DFT results

Q: What does HSE06 hybrid DFT give for a Hf substitutional on W (HfW) in 2H-tungsten diselenide (each chemical potential set to the energy per atom of the pure element) (remark: a hybrid suits this metal reservoir poorly; not checked against measurements)?
A: The most stable charge state with the Fermi level at midgap is -2 e and the formation energy (charge -2, Fermi level at VBM) is 0.06 eV.

Q: What does rev-vdW-DF2 give for a lone Cl adatom on free-standing phosphorene-like (puckered) monolayer GeSe?
A: The stable charge state at midgap Fermi level is -1 e.

Q: What does HSE06 hybrid DFT give for the Sc adatom defect in free-standing monolayer MoSe2 (2H phase)?
A: The stable charge state at midgap Fermi level is 1 e, the q_max (stable charge states) is 2 e and the smallest stable q (signed) is 0.00 e.

Task: estimate the HSE06 hybrid DFT result for the C_S defect in freestanding single-layer 2H-MoS2 at −2% biaxial strain.
Answer: stable charge state at midgap Fermi level 0.00 e, q_max (stable charge states) 0.00 e and smallest stable q (signed) -1 e

Q: What does HSE06 hybrid DFT give for Si adatom on free-standing phosphorene (remark: a charge is only barely stable)?
A: The stable charge state at midgap Fermi level is 0.00 e, the q_max (stable charge states) is 1 e and the smallest stable q (signed) is 0.00 e.

Q: What does rev-vdW-DF2 give for the Fe adatom defect in free-standing monolayer MoTe2 (2H phase)?
A: The stable charge state at midgap Fermi level is 0.00 e.

Q: What does HSE06 hybrid DFT give for C substituting for an inner N atom in freestanding single-layer MoSi2N4?
A: The stable charge state at midgap Fermi level is -1 e, the q_max (stable charge states) is 0.00 e and the smallest stable q (signed) is -1 e.

Task: estimate the dielectric-dependent range-separated hybrid r²SCAN result for Sn on B's site beside O on N's site in free-standing monolayer h-BN.
Answer: stable charge state at midgap Fermi level 0.00 e, q_max (stable charge states) 1 e and smallest stable q (signed) -1 e

Task: estimate the HSE06 hybrid DFT result for a vacancy of Pt beside an adatom of H in free-standing monolayer 1T-PtSe2.
Answer: stable charge state at midgap Fermi level 0.00 e, q_max (stable charge states) 1 e and smallest stable q (signed) -1 e

Q: What does r²SCAN+rVV10 give for the adsorbed K atom on suspended single-layer penta-PdSe2?
A: The stable charge state at midgap Fermi level is 1 e.

Q: What does rev-vdW-DF2 give for Te_Se in free-standing monolayer Janus 2H-MoSSe?
A: The stable charge state at midgap Fermi level is 0.00 e.

Q: What does dielectric-dependent range-separated hybrid r²SCAN give for a lone Al adatom on free-standing phosphorene-like (puckered) monolayer SnSe?
A: The stable charge state at midgap Fermi level is 1 e, the q_max (stable charge states) is 2 e and the smallest stable q (signed) is -1 e.